- NbSi2 [P6222], free-standing 0.48 nm diameter [2-1-10] nanowire, 6 atoms per repeat, as Nb2Si4, 300 K, current along the wire: PBEsol on rescaled r2SCAN geometries (remark: not checked against measurements; partly reconstructed from the ideal cut; gapped, so only thermal carriers conduct and the value is very unsure) ballistic conductance 0.214 G₀, ballistic conductance per cross-sectional area 0.0915 ×10¹⁵ S/m², ratio to the bulk's ballistic conductance per area 0.254, ratio to the bulk's conductivity (at the same constant relaxation time) 0.180
- ZrN [Fm-3m, #225], isolated [100] nanowire with a diameter of 0.63 nm, made, 12 atoms per repeat, as Zr6N6, 300 K, current along the wire: PBEsol on rescaled r2SCAN geometries (remark: not checked against measurements) ballistic conductance 4.00 G₀, ballistic conductance per cross-sectional area 0.997 ×10¹⁵ S/m², ratio to the bulk's ballistic conductance per area 0.941, ratio to the bulk's conductivity (at the same constant relaxation time) 0.719
- Ta [Im-3m, #229], isolated [100] nanowire with a diameter of 0.46 nm, made, 3 atoms per repeat, 300 K, current along the wire: PBEsol + non-self-consistent spin-orbit coupling on rescaled r2SCAN geometries (remark: not checked against measurements; functionals differ widely on its moments; very sensitive to the Fermi level) ballistic conductance (Fermi level shifted by -0.2 eV) 3.78 G₀, ballistic conductance (Fermi level shifted by -0.1 eV) 3.72 G₀, ballistic conductance (Fermi level shifted by +0.1 eV) 1.96 G₀, ballistic conductance (Fermi level shifted by +0.2 eV) 1.15 G₀
- IrAl [Pm-3m, #221], isolated [100] nanowire with a diameter of 0.96 nm, made, 16 atoms per repeat, as Al8Ir8, 300 K, current along the wire: PBEsol on rescaled r2SCAN geometries (remark: not checked against measurements) ballistic conductance (Fermi level shifted by -0.2 eV) 9.03 G₀, ballistic conductance (Fermi level shifted by -0.1 eV) 8.93 G₀, ballistic conductance (Fermi level shifted by +0.1 eV) 6.84 G₀, ballistic conductance (Fermi level shifted by +0.2 eV) 6.84 G₀
- RuAl [Pm-3m], free-standing 0.95 nm diameter [100] nanowire, 16 atoms per repeat, as Al8Ru8, 300 K, current along the wire: r2SCAN meta-GGA (remark: not checked against measurements; magnetic here, unlike the bulk, perhaps spuriously; functionals differ widely on its moments) ballistic conductance 11.0 G₀, ballistic conductance per cross-sectional area 1.20 ×10¹⁵ S/m², ratio to the bulk's ballistic conductance per area 0.949, ratio to the bulk's conductivity (at the same constant relaxation time) 0.769, share of the ballistic conductance in the majority spin channel 45 %
- Ir [Fm-3m, #225], isolated [100] nanowire with a diameter of 1 nm, made, 21 atoms per repeat, 300 K, current along the wire: PBEsol on rescaled r2SCAN geometries (remark: not checked against measurements) ballistic conductance 8.62 G₀, ballistic conductance per cross-sectional area 0.866 ×10¹⁵ S/m², ratio to the bulk's ballistic conductance per area 0.421, ratio to the bulk's conductivity (at the same constant relaxation time) 0.194
- W [Im-3m], free-standing 0.76 nm diameter [100] nanowire, 9 atoms per repeat, 300 K, current along the wire: PBEsol + non-self-consistent spin-orbit coupling on rescaled r2SCAN geometries (remark: not checked against measurements) ballistic conductance (Fermi level shifted by -0.2 eV) 7.40 G₀, ballistic conductance (Fermi level shifted by -0.1 eV) 8.91 G₀, ballistic conductance (Fermi level shifted by +0.1 eV) 10.9 G₀, ballistic conductance (Fermi level shifted by +0.2 eV) 9.79 G₀
- Al3Sc [Pm-3m, #221], isolated [110] nanowire with a diameter of 0.47 nm, made, 6 atoms per repeat, as Al4Sc2, 300 K, current along the wire: r2SCAN meta-GGA (remark: not checked against measurements; another spin state competes) ballistic conductance 2.10 G₀, ballistic conductance per cross-sectional area 0.918 ×10¹⁵ S/m², ratio to the bulk's ballistic conductance per area 1.61, ratio to the bulk's conductivity (at the same constant relaxation time) 0.793
- CoAl [Pm-3m, #221], isolated [100] nanowire with a diameter of 0.78 nm, made, 12 atoms per repeat, as Al6Co6, 300 K, current along the wire: DFT (PBEsol) (remark: not checked against measurements) ballistic conductance (Fermi level shifted by -0.2 eV) 7.83 G₀, ballistic conductance (Fermi level shifted by -0.1 eV) 7.90 G₀, ballistic conductance (Fermi level shifted by +0.1 eV) 6.17 G₀, ballistic conductance (Fermi level shifted by +0.2 eV) 4.39 G₀
- RhAl [Pm-3m], free-standing 1.52 nm diameter [110] nanowire, 58 atoms per repeat, as Al29Rh29, 300 K, current along the wire: RPBE on rescaled r2SCAN geometries (remark: not checked against measurements; its moments gain little, and may vanish with more k-points; the k-mesh may miscount a channel) ballistic conductance (Fermi level shifted by -0.2 eV) 7.23 G₀, ballistic conductance (Fermi level shifted by -0.1 eV) 8.71 G₀, ballistic conductance (Fermi level shifted by +0.1 eV) 8.79 G₀, ballistic conductance (Fermi level shifted by +0.2 eV) 8.80 G₀
- PtSi [Pnma], free-standing 0.46 nm diameter [010] nanowire, 4 atoms per repeat, as Pt2Si2, 300 K, current along the wire: RPBE on rescaled r2SCAN geometries (remark: not checked against measurements; the relaxation wasn't fully converged; functionals differ widely on its moments; its moments gain little, and may vanish with more k-points) ballistic conductance 2.96 G₀, ballistic conductance per cross-sectional area 1.35 ×10¹⁵ S/m², ratio to the bulk's ballistic conductance per area 3.16, ratio to the bulk's conductivity (at the same constant relaxation time) 2.61, share of the ballistic conductance in the majority spin channel 50 %
- PtAl [P213], free-standing 0.95 nm diameter [110] nanowire, 34 atoms per repeat, as Al17Pt17, 300 K, current along the wire: r2SCAN meta-GGA (remark: not checked against measurements; partly reconstructed from the ideal cut; very sensitive to the Fermi level) ballistic conductance 1.47 G₀, ballistic conductance per cross-sectional area 0.159 ×10¹⁵ S/m², ratio to the bulk's ballistic conductance per area 0.814, ratio to the bulk's conductivity (at the same constant relaxation time) 0.661
- TiN [Fm-3m], free-standing 0.59 nm diameter [100] nanowire, 12 atoms per repeat, as Ti6N6, 300 K, current along the wire: RPBE on rescaled r2SCAN geometries (remark: not checked against measurements) ballistic conductance (Fermi level shifted by -0.2 eV) 4.07 G₀, ballistic conductance (Fermi level shifted by -0.1 eV) 4.84 G₀, ballistic conductance (Fermi level shifted by +0.1 eV) 4.20 G₀, ballistic conductance (Fermi level shifted by +0.2 eV) 3.81 G₀
- RuSi [Pm-3m, #221], isolated [111] nanowire with a diameter of 0.43 nm, made, 6 atoms per repeat, as Ru3Si3, 300 K, current along the wire: RPBE on rescaled r2SCAN geometries (remark: not checked against measurements) ballistic conductance 2.26 G₀, ballistic conductance per cross-sectional area 1.17 ×10¹⁵ S/m², ratio to the bulk's ballistic conductance per area 2.62, ratio to the bulk's conductivity (at the same constant relaxation time) 1.28, share of the ballistic conductance in the majority spin channel 44 %
- NiSi [Pnma, #62], isolated [001] nanowire with a diameter of 0.47 nm, made, 8 atoms per repeat, as Ni4Si4, 300 K, current along the wire: RPBE on rescaled r2SCAN geometries (remark: not checked against measurements) ballistic conductance 2.02 G₀, ballistic conductance per cross-sectional area 0.888 ×10¹⁵ S/m², ratio to the bulk's ballistic conductance per area 1.81, ratio to the bulk's conductivity (at the same constant relaxation time) 1.25, share of the ballistic conductance in the majority spin channel 50 %
- TiSi2 [Fddd, #70], isolated [001] nanowire with a diameter of 0.56 nm, made, with a the shortest axis and c the longest, 15 atoms per repeat, as Ti5Si10, 300 K, current along the wire: PBEsol on rescaled r2SCAN geometries (remark: not checked against measurements; partly reconstructed from the ideal cut) ballistic conductance (Fermi level shifted by -0.2 eV) 0.861 G₀, ballistic conductance (Fermi level shifted by -0.1 eV) 0.587 G₀, ballistic conductance (Fermi level shifted by +0.1 eV) 0.698 G₀, ballistic conductance (Fermi level shifted by +0.2 eV) 0.591 G₀
- NbAs [I4_1md, #109], isolated [110] nanowire with a diameter of 0.8 nm, made, 14 atoms per repeat, as Nb7As7, 300 K, current along the wire: RPBE on rescaled r2SCAN geometries (remark: not checked against measurements; partly reconstructed from the ideal cut) ballistic conductance 2.34 G₀, ballistic conductance per cross-sectional area 0.354 ×10¹⁵ S/m², ratio to the bulk's ballistic conductance per area 5.87, ratio to the bulk's conductivity (at the same constant relaxation time) 3.87
- MoSi2 [I4/mmm, #139], isolated [001] nanowire with a diameter of 1.02 nm, made, 48 atoms per repeat, as Mo16Si32, 300 K, current along the wire: PBEsol on rescaled r2SCAN geometries (remark: not checked against measurements; the k-mesh may miscount a channel) ballistic conductance 5.29 G₀, ballistic conductance per cross-sectional area 0.502 ×10¹⁵ S/m², ratio to the bulk's ballistic conductance per area 3.57, ratio to the bulk's conductivity (at the same constant relaxation time) 2.38
- MoP [P-6m2, #187], isolated [10-10] nanowire with a diameter of 0.92 nm, made, 26 atoms per repeat, as Mo13P13, 300 K, current along the wire: PBEsol on rescaled r2SCAN geometries (remark: not checked against measurements; functionals differ widely on its moments) ballistic conductance (Fermi level shifted by -0.2 eV) 3.48 G₀, ballistic conductance (Fermi level shifted by -0.1 eV) 2.77 G₀, ballistic conductance (Fermi level shifted by +0.1 eV) 4.12 G₀, ballistic conductance (Fermi level shifted by +0.2 eV) 4.46 G₀
- Al [Fm-3m], free-standing 1.98 nm diameter [110] nanowire, 55 atoms per repeat, 300 K, current along the wire: RPBE on rescaled r2SCAN geometries (remark: not checked against measurements) ballistic conductance (Fermi level shifted by -0.2 eV) 34.5 G₀, ballistic conductance (Fermi level shifted by -0.1 eV) 38.5 G₀, ballistic conductance (Fermi level shifted by +0.1 eV) 36.2 G₀, ballistic conductance (Fermi level shifted by +0.2 eV) 42.1 G₀
- Co [Fm-3m, #225], isolated [100] nanowire with a diameter of 0.59 nm, made, 9 atoms per repeat, 300 K, current along the wire: DFT (PBEsol) (remark: not checked against measurements; a lower magnetic state may have been missed) ballistic conductance 5.41 G₀, ballistic conductance per cross-sectional area 1.55 ×10¹⁵ S/m², ratio to the bulk's ballistic conductance per area 0.892, ratio to the bulk's conductivity (at the same constant relaxation time) 0.961, share of the ballistic conductance in the majority spin channel 46 %
- Rh [Fm-3m], free-standing 0.96 nm diameter [110] nanowire, 14 atoms per repeat, 300 K, current along the wire: r2SCAN meta-GGA (remark: not checked against measurements; magnetic here, unlike the bulk, perhaps spuriously; functionals differ widely on its moments) ballistic conductance 15.5 G₀, ballistic conductance per cross-sectional area 1.67 ×10¹⁵ S/m², ratio to the bulk's ballistic conductance per area 0.722, ratio to the bulk's conductivity (at the same constant relaxation time) 0.569, share of the ballistic conductance in the majority spin channel 55 %
- Os [P6_3/mmc, #194], isolated [2-1-10] nanowire with a diameter of 0.96 nm, made, 14 atoms per repeat, 300 K, current along the wire: RPBE on rescaled r2SCAN geometries (remark: not checked against measurements; functionals differ widely on its moments) ballistic conductance (Fermi level shifted by -0.2 eV) 13.9 G₀, ballistic conductance (Fermi level shifted by -0.1 eV) 14.6 G₀, ballistic conductance (Fermi level shifted by +0.1 eV) 15.3 G₀, ballistic conductance (Fermi level shifted by +0.2 eV) 14.2 G₀
- Au [Fm-3m, #225], isolated [110] nanowire with a diameter of 0.55 nm, made, 4 atoms per repeat, 300 K, current along the wire: PBEsol on rescaled r2SCAN geometries (remark: not checked against measurements) ballistic conductance (Fermi level shifted by -0.2 eV) 2.95 G₀, ballistic conductance (Fermi level shifted by -0.1 eV) 3.00 G₀, ballistic conductance (Fermi level shifted by +0.1 eV) 3.00 G₀, ballistic conductance (Fermi level shifted by +0.2 eV) 3.03 G₀
- Nb [Im-3m, #229], isolated [100] nanowire with a diameter of 0.65 nm, made, 6 atoms per repeat, 300 K, current along the wire: RPBE on rescaled r2SCAN geometries (remark: not checked against measurements; functionals differ widely on its moments; its moments gain little, and may vanish with more k-points) ballistic conductance 6.22 G₀, ballistic conductance per cross-sectional area 1.44 ×10¹⁵ S/m², ratio to the bulk's ballistic conductance per area 0.760, ratio to the bulk's conductivity (at the same constant relaxation time) 0.888
- Cu [Fm-3m], free-standing 0.85 nm diameter [111] nanowire, 31 atoms per repeat, 300 K, current along the wire: PBEsol on rescaled r2SCAN geometries (remark: not checked against measurements) ballistic conductance (Fermi level shifted by -0.2 eV) 3.62 G₀, ballistic conductance (Fermi level shifted by -0.1 eV) 6.25 G₀, ballistic conductance (Fermi level shifted by +0.1 eV) 6.56 G₀, ballistic conductance (Fermi level shifted by +0.2 eV) 4.67 G₀
- WSi2 [I4/mmm, #139], isolated [001] nanowire with a diameter of 1.28 nm, made, 75 atoms per repeat, as W25Si50, 300 K, current along the wire: PBEsol on rescaled r2SCAN geometries (remark: not checked against measurements) ballistic conductance 10.0 G₀, ballistic conductance per cross-sectional area 0.601 ×10¹⁵ S/m², ratio to the bulk's ballistic conductance per area 3.99, ratio to the bulk's conductivity (at the same constant relaxation time) 2.15
- NiAl [Pm-3m, #221], isolated [100] nanowire with a diameter of 1.29 nm, made, 32 atoms per repeat, as Al16Ni16, 300 K, current along the wire: r2SCAN meta-GGA (remark: not checked against measurements) ballistic conductance 15.1 G₀, ballistic conductance per cross-sectional area 0.895 ×10¹⁵ S/m², ratio to the bulk's ballistic conductance per area 0.906, ratio to the bulk's conductivity (at the same constant relaxation time) 0.585
- RhSi [Pnma], free-standing 0.58 nm diameter [010] nanowire, 6 atoms per repeat, as Rh3Si3, 300 K, current along the wire: PBEsol + non-self-consistent spin-orbit coupling on rescaled r2SCAN geometries (remark: not checked against measurements) ballistic conductance 1.99 G₀, ballistic conductance per cross-sectional area 0.586 ×10¹⁵ S/m², ratio to the bulk's ballistic conductance per area 1.56, ratio to the bulk's conductivity (at the same constant relaxation time) 1.02
- TaAs [I4_1md, #109], isolated [100] nanowire with a diameter of 1.64 nm, made, 42 atoms per repeat, as Ta21As21, 300 K, current along the wire: RPBE on rescaled r2SCAN geometries (remark: not checked against measurements; partly reconstructed from the ideal cut; functionals differ widely on its moments; its moments gain little, and may vanish with more k-points; the k-mesh may miscount a channel) ballistic conductance 4.61 G₀, ballistic conductance per cross-sectional area 0.165 ×10¹⁵ S/m², ratio to the bulk's ballistic conductance per area 4.08, ratio to the bulk's conductivity (at the same constant relaxation time) 1.26, share of the ballistic conductance in the majority spin channel 50 %
- Mo [Im-3m, #229], isolated [111] nanowire with a diameter of 0.47 nm, made, 3 atoms per repeat, 300 K, current along the wire: r2SCAN meta-GGA (remark: not checked against measurements; the relaxation wasn't fully converged; magnetic here, unlike the bulk, perhaps spuriously; its moments are unsure; functionals differ widely on its moments; another spin state competes) ballistic conductance (Fermi level shifted by -0.2 eV) 4.41 G₀, ballistic conductance (Fermi level shifted by -0.1 eV) 3.68 G₀, ballistic conductance (Fermi level shifted by +0.1 eV) 4.26 G₀, ballistic conductance (Fermi level shifted by +0.2 eV) 5.07 G₀
- TaN [P-6m2, #187], isolated [2-1-10] nanowire with a diameter of 0.92 nm, made, 18 atoms per repeat, as Ta9N9, 300 K, current along the wire: PBEsol on rescaled r2SCAN geometries (remark: not checked against measurements; functionals differ widely on its moments; another spin state competes) ballistic conductance 4.24 G₀, ballistic conductance per cross-sectional area 0.502 ×10¹⁵ S/m², ratio to the bulk's ballistic conductance per area 10.8, ratio to the bulk's conductivity (at the same constant relaxation time) 11.1, share of the ballistic conductance in the majority spin channel 53 %